Computed values

MgHgTeSe in Pmm2 | MS0 | energy of mixing from MgHgTe2 and MgHgSe2 in the P-4m2 structure 12.66 meV/atom